| Formula | Space group | Case | experiment | Method | Result |
|---|---|---|---|---|---|
| hexagonal CuNb<sub>2</sub>PS<sub>2</sub> | P6<sub>3</sub>mc, No. 186 | - | - | DFT (r2SCAN) | D<sub>calc</sub> 5.87 g/cm3; cohesive energy of the solid 5.35 eV atom⁻¹; total density of states (TDOS) at E<sub>F</sub> 0.19 per eV per atom |
| tetragonal GdPdSb<sub>2</sub> | P4/nmm, No. 129 | - | - | DFT (r2SCAN) | D<sub>calc</sub> 8.82 g/cm3; decomposition energy (negative if stable) 50 meV atom⁻¹; cohesive energy of the solid 4.17 eV atom⁻¹; total density of states (TDOS) at E<sub>F</sub> 0.54 per eV per atom |
| tetragonal Ba<sub>2</sub>OSe | P4/nmm, No. 129 | - | - | DFT (r2SCAN) | D<sub>calc</sub> 5.18 g/cm3; decomposition energy (negative if stable) 27 meV atom⁻¹; cohesive energy of the solid 4.91 eV atom⁻¹ |
| monazite-type bismuth(III) phosphate | P2<sub>1</sub>/c, No. 14 | - | BiPO4 (P21/m): density 6.323 g/cm³ | r2SCAN+rVV10 | D<sub>calc</sub> 6.89 g/cm3; decomposition energy (negative if stable) -104 meV atom⁻¹; cohesive energy of the solid 5.07 eV atom⁻¹ |
| tetragonal CaCs<sub>2</sub>H<sub>4</sub> | I4/mmm, No. 139 | - | - | r2SCAN+rVV10 | D<sub>calc</sub> 3.24 g/cm3; decomposition energy (negative if stable) -3 meV atom⁻¹; cohesive energy of the solid 2.35 eV atom⁻¹ |
| ThCr2Si2-type As<sub>2</sub>BaCo<sub>2</sub> | - | NSP calculation | - | DFT (r2SCAN) | D<sub>calc</sub> 6.98 g/cm3; cohesive energy of the solid 4.05 eV atom⁻¹; total density of states (TDOS) at E<sub>F</sub> 0.956 per eV per atom |
| K3Cu3Se2S | Cmcm | - | - | r2SCAN+rVV10 | D<sub>calc</sub> 3.28 g/cm3; decomposition energy (negative if stable) 28 meV atom⁻¹; cohesive energy of the solid 3.43 eV atom⁻¹ |
| rhombohedral INbO<sub>6</sub> | R-3, No. 148 | - | - | DFT (r2SCAN) | D<sub>calc</sub> 5.28 g/cm3; decomposition energy (negative if stable) 39 meV atom⁻¹; cohesive energy of the solid 4.42 eV atom⁻¹ |
| orthorhombic gadolinium oxychloride | Pmmn, No. 59 | - | - | r2SCAN+rVV10 | D<sub>calc</sub> 5.20 g/cm3; decomposition energy (negative if stable) 147 meV atom⁻¹; cohesive energy of the solid 6.14 eV atom⁻¹ |
| AcS | Fm-3m | - | - | DFT (r2SCAN) | D<sub>calc</sub> 7.59 g/cm3; decomposition energy (negative if stable) -96 meV atom⁻¹; cohesive energy of the solid 5.54 eV atom⁻¹; total density of states (TDOS) at E<sub>F</sub> 0.53 per eV per atom |
| orthorhombic Ac<sub>2</sub>GaRu | Pmmn, No. 59 | - | - | r2SCAN+rVV10 | D<sub>calc</sub> 9.23 g/cm3; decomposition energy (negative if stable) 0 meV atom⁻¹; cohesive energy of the solid 4.73 eV atom⁻¹; total density of states (TDOS) at E<sub>F</sub> 0.76 per eV per atom |
| Al3BPN3 | P3m1 | - | - | DFT (r2SCAN) | D<sub>calc</sub> 3.13 g/cm3; decomposition energy (negative if stable) 104 meV atom⁻¹; cohesive energy of the solid 5.58 eV atom⁻¹ |
| tetragonal HfMoO<sub>10</sub>P<sub>2</sub> | P4/n, No. 85 | - | - | DFT (r2SCAN) | D<sub>calc</sub> 4.91 g/cm3; cohesive energy of the solid 5.96 eV atom⁻¹ |
| Ba2La5Cu12 | P6/mmm | - | - | DFT (r2SCAN) | D<sub>calc</sub> 6.37 g/cm3; decomposition energy (negative if stable) 8 meV atom⁻¹; cohesive energy of the solid 3.87 eV atom⁻¹; total density of states (TDOS) at E<sub>F</sub> 0.70 per eV per atom |
| orthorhombic P<sub>2</sub>Ra<sub>2</sub>Zn | Ibam, No. 72 | - | - | r2SCAN+rVV10 | D<sub>calc</sub> 6.36 g/cm3; decomposition energy (negative if stable) -47 meV atom⁻¹; cohesive energy of the solid 3.41 eV atom⁻¹ |
| RhPtSb | Pnma | - | - | DFT (r2SCAN) | D<sub>calc</sub> 13.46 g/cm3; cohesive energy of the solid 4.83 eV atom⁻¹; total density of states (TDOS) at E<sub>F</sub> 0.211 per eV per atom |